DFT results

Formula	Symmetry	Case	Functional	Computed bandgap [eV]
SnGe₂(100) surface	#74	H-passivated thin film, t = 8.4 Å	HSE	1.29
ordered Cs₂Cd₀.₅Hg₀.₅Te₂	#23	-	GW (G₀W₀@r2SCAN)	2.97